DFT results

PET-OMat-S (machine-learned potential) run on VPt2Pd6 (Fmmm) finished: minimum optical phonon frequency ω_min at the Γ point (imaginary modes negative) = 91.69 cm-1